Computed values

NbAs in I41md, self-supporting film (orientation (112), thickness 1.13 nm), 10 atomic layers, unlike faces with the top one Nb-terminated, with 3.2 O atoms/nm² adsorbed in an ordered layer on the top face, 300 K, current along [11-1] by PBEsol on rescaled r²SCAN geometries (remark: not checked against measurements; functionals differ widely on its moments) -> ballistic conductance per width (Fermi level shifted by -0.2 eV) 1.22 G₀/nm, ballistic conductance per width (Fermi level shifted by -0.1 eV) 2.25 G₀/nm, ballistic conductance per width (Fermi level shifted by +0.1 eV) 2.18 G₀/nm, ballistic conductance per width (Fermi level shifted by +0.2 eV) 2.77 G₀/nm
Ni in Fm-3m, self-supporting film (orientation (111), thickness 1.8 nm), 9 atomic layers, 300 K, current along [10-1] by GGA-PBEsol (remark: not checked against measurements) -> ballistic conductance per width (Fermi level shifted by -0.2 eV) 37.3 G₀/nm, ballistic conductance per width (Fermi level shifted by -0.1 eV) 37.6 G₀/nm, ballistic conductance per width (Fermi level shifted by +0.1 eV) 39.0 G₀/nm, ballistic conductance per width (Fermi level shifted by +0.2 eV) 35.5 G₀/nm
Ru2Al3 in I4/mmm, self-supporting film (orientation (101), thickness 0.66 nm), 11 atomic layers, both faces Al-terminated and cut 0.58 Å above the next Al layer, 300 K, current along [1-1-1] by PBEsol on rescaled r²SCAN geometries (remark: not checked against measurements) -> ballistic conductance per width 3.35 G₀/nm, ballistic conductance per cross-sectional area 0.393 ×10¹⁵ S/m², ratio to the bulk's ballistic conductance per area 1.18, ratio to the bulk's conductivity (at the same constant relaxation time) 1.06
W2N in I41/amd, self-supporting film (orientation (100), thickness 0.21 nm), 1 atomic layer, 300 K, current along [010] by r²SCAN (remark: not checked against measurements; magnetic here, unlike the bulk, perhaps spuriously) -> ballistic conductance per width 2.03 G₀/nm, ballistic conductance per cross-sectional area 0.732 ×10¹⁵ S/m², ratio to the bulk's ballistic conductance per area 0.833, ratio to the bulk's conductivity (at the same constant relaxation time) 0.680, share of the ballistic conductance in the better-conducting spin channel 50 %
TiSi2 in Cmcm, self-supporting film (orientation (010), thickness 2.25 nm), 16 atomic layers, both faces Si-terminated and cut 1.99 Å above the next Ti layer, 300 K, current along [001] by r²SCAN (remark: not checked against measurements) -> ballistic conductance per width (Fermi level shifted by -0.2 eV) 14.2 G₀/nm, ballistic conductance per width (Fermi level shifted by -0.1 eV) 13.4 G₀/nm, ballistic conductance per width (Fermi level shifted by +0.1 eV) 13.3 G₀/nm, ballistic conductance per width (Fermi level shifted by +0.2 eV) 12.9 G₀/nm
MoSi2 in I4/mmm, self-supporting film (orientation (110), thickness 2.94 nm), 13 atomic layers, with 5.6 F atoms/nm² adsorbed in an ordered layer on the top face, 300 K, current along [1-1-1] by r²SCAN (remark: not checked against measurements) -> ballistic conductance per width 7.16 G₀/nm, ballistic conductance per cross-sectional area 0.188 ×10¹⁵ S/m², ratio to the bulk's ballistic conductance per area 1.39, ratio to the bulk's conductivity (at the same constant relaxation time) 0.885, ratio to the clean film's ballistic conductance (along the same crystal direction) 0.887
Al2Sc in Fd-3m, self-supporting film (orientation (100), thickness 1.07 nm), 11 atomic layers, both faces Al-terminated, 300 K, current along the less conductive in-plane <110> axis by PBEsol on rescaled r²SCAN geometries (remark: not checked against measurements) -> ballistic conductance per width 5.10 G₀/nm, ballistic conductance per cross-sectional area 0.370 ×10¹⁵ S/m², ratio to the bulk's ballistic conductance per area 0.680, ratio to the bulk's conductivity (at the same constant relaxation time) 0.415
RuSi in Pm-3m, self-supporting film (orientation (110), thickness 1.86 nm), 9 atomic layers, 300 K, current along [1-10] by RPBE on rescaled r²SCAN geometries (remark: not checked against measurements) -> ballistic conductance per width 11.5 G₀/nm, ballistic conductance per cross-sectional area 0.475 ×10¹⁵ S/m², ratio to the bulk's ballistic conductance per area 1.08, ratio to the bulk's conductivity (at the same constant relaxation time) 0.798
Pt2Al3 in P-3m1, self-supporting film (orientation (10-10), thickness 2.99 nm), 25 atomic layers, both faces Al-terminated, 300 K, current along [1-210] by PBEsol + non-self-consistent spin-orbit coupling on rescaled r²SCAN geometries (remark: not checked against measurements) -> ballistic conductance per width 16.0 G₀/nm, ballistic conductance per cross-sectional area 0.416 ×10¹⁵ S/m², ratio to the bulk's ballistic conductance per area 0.870, ratio to the bulk's conductivity (at the same constant relaxation time) 0.771
PtSi in Pnma, free-standing 1.79 nm thick (001) film, 24 atomic layers, both faces Si-terminated and cut 0.66 Å above the next Pt layer, 300 K, current along [100] by PBEsol + non-self-consistent spin-orbit coupling on rescaled r²SCAN geometries (remark: not checked against measurements) -> ballistic conductance per width 7.89 G₀/nm, ballistic conductance per cross-sectional area 0.344 ×10¹⁵ S/m², ratio to the bulk's ballistic conductance per area 0.763, ratio to the bulk's conductivity (at the same constant relaxation time) 0.603
NiSi in Pnma, self-supporting film (orientation (001), thickness 1.11 nm), 16 atomic layers, both faces Si-terminated and cut 0.59 Å above the next Ni layer, with 5.9 F atoms/nm² adsorbed in an ordered layer on the top face, 300 K, current along [100] by PBEsol on rescaled r²SCAN geometries (remark: not checked against measurements) -> ballistic conductance per width 6.78 G₀/nm, ballistic conductance per cross-sectional area 0.473 ×10¹⁵ S/m², ratio to the bulk's ballistic conductance per area 0.723, ratio to the bulk's conductivity (at the same constant relaxation time) 0.449, ratio to the clean film's ballistic conductance (along the same crystal direction) 1.09
TaP in I41md, self-supporting film (orientation (001), thickness 0.57 nm), 4 atomic layers, unlike faces with the top one Ta-terminated, with 9 Cl atoms/nm² adsorbed in an ordered layer on the top face, 300 K, current along the more conductive in-plane <100> axis by RPBE on rescaled r²SCAN geometries (remark: not checked against measurements) -> ballistic conductance per width (Fermi level shifted by -0.2 eV) 5.40 G₀/nm, ballistic conductance per width (Fermi level shifted by -0.1 eV) 5.31 G₀/nm, ballistic conductance per width (Fermi level shifted by +0.1 eV) 5.82 G₀/nm, ballistic conductance per width (Fermi level shifted by +0.2 eV) 4.82 G₀/nm